Computed values

crystal & case & functional & remark & mean static electronic polarizability [Å³] \\
\hline
gaseous AlMe2(NHtBu) & name: (tert-butylamido)dimethylaluminium & ωB97M-V without VV10//ωB97X-D3(BJ) & not checked against measurements & 16.6 \\
gaseous ZnI2 & name: zinc diiodide & ωB97M-V without VV10//ωB97X-D3(BJ) & not checked against measurements & 14.5 \\
gaseous Zn(NH2)2 & name: diamidozinc & ωB97M-V without VV10//ωB97X-D3(BJ) & not checked against measurements & 6.62 \\
gaseous HfCl2(NMe2) & name: dichloro(dimethylamido)hafnium & ωB97M-V without VV10//ωB97X-D3(BJ) & not checked against measurements & 16.3 \\
gaseous Si(OH)3 & name: trihydroxosilicon & ωB97M-V without VV10//ωB97X-D3(BJ) & not checked against measurements & 6.53 \\
gaseous BF(OH2) & name: aquafluoroboron & ωB97M-V without VV10//ωB97X-D3(BJ) & not checked against measurements & 4.56 \\
gaseous SiMe2(NHtBu) & name: (tert-butylamido)dimethylsilicon & ωB97M-V without VV10//ωB97X-D3(BJ) & not checked against measurements & 17.7 \\
gaseous InMe(NHtBu) & name: (tert-butylamido)(methyl)indium & ωB97M-V without VV10//ωB97X-D3(BJ) & not checked against measurements & 18.0 \\
gaseous SiH(NSi2H6) & name: (disilylamido)hydridosilicon & ωB97M-V without VV10//ωB97X-D3(BJ) & not checked against measurements & 13.6 \\
gaseous GeCl2(NEt2) & name: dichloro(diethylamido)germanium & ωB97M-V without VV10//ωB97X-D3(BJ) & not checked against measurements & 18.8 \\
gaseous Mo(CO)2(PMe3) & name: dicarbonyl(trimethylphosphine)molybdenum & ωB97M-V without VV10//ωB97X-D3(BJ) & not checked against measurements & 20.4 \\
gaseous RuCl(CO) & name: carbonylchlororuthenium & ωB97M-V without VV10//ωB97X-D3(BJ) & not checked against measurements; a ground state's spin is unsure & 10.3 \\
gaseous AlBr3(C2H4) & name: tribromo(ethylene)aluminium & ωB97M-V without VV10//ωB97X-D3(BJ) & not checked against measurements & 16.8 \\
gaseous SiBrI & name: bromoiodosilylene & ωB97M-V without VV10//ωB97X-D3(BJ) & not checked against measurements & 13.3 \\
gaseous B(SiCl3)Cl2 & name: dichloro(trichlorosilyl)borane & ωB97M-V without VV10//ωB97X-D3(BJ) & not checked against measurements & 15.8 \\
gaseous ZnH(NiPr2) & name: (diisopropylamido)hydridozinc & ωB97M-V without VV10//ωB97X-D3(BJ) & not checked against measurements & 16.4 \\